Within r2SCAN+D4, ZnSiSb$_2$ (space group R3m) is found to have a crystal density of 5.11 g/cc, a decomposition energy (negative if stable) of 124 meV/atom and a DOS(E$_F$) of 0.17 per eV per atom.